Simulation summary

compound	case	functional	remark	γ_surf (mean of both faces, relative to the crystal and free HCl at 0 K) [J/m^2]	E_form from bulk monoclinic P21/c and free molecular HCl at 0 K [meV per cation]
unsupported 5-cation-layer HfO2 (111) slab cleaved from the monoclinic P21/c phase	with 3 HCl taken up on each face per 49 Å² cell	r2SCAN on r2SCAN+rVV10 geometries	not checked against measurements	0.07	19.6